{"formula": "rupture of the Si–F bond in Si(OH)3-F by hydrolysis in aqueous medium with NH3 as promoter", "case": "3 additional explicit water molecules, 1 M etchant, associative pathway, not the lowest path found", "xc": "PBE0-D3(BJ)/SMD//B3LYP-D4", "remark": "this method missed its lab check", "Gibbs energy barrier at 25 °C (largest rise from the reactants or any minimum reached first) [kJ/mol]": 38.8}